[r²SCAN] LaIn4 in Imma: mean Bader charge (La) = 1.30 e, mean Bader charge (In) = -0.33 e
[r²SCAN] Ge2Rh2Tb in I4/mmm: mean Bader charge (Tb) = 1.66 e, mean Bader charge (Rh) = -0.68 e, mean Bader charge (Ge) = -0.16 e
[r²SCAN] MgRuIrSi in F-43m: mean Bader charge (Mg) = 1.62 e, mean Bader charge (Ru) = -0.79 e, mean Bader charge (Ir) = -1.58 e, mean Bader charge (Si) = 0.75 e
[r2SCAN+rVV10] Cl6LiRuTl2 in P-3m1: mean Bader charge (Li) = 0.90 e, mean Bader charge (Tl) = 0.80 e, mean Bader charge (Ru) = 1.17 e, mean Bader charge (Cl) = -0.61 e